Calculated properties

Crystal & Symmetry & Functional & Density of states within about 0.2 eV of the Fermi level [states/eV per atom] & Mean Fermi velocity [10⁵ m/s] \\
\hline
AuInSe2 & R-3m & HISS & 0.238 & 5.319 \\
CaLaMg & I4mm & HSE06 & 0.815 & 3.492 \\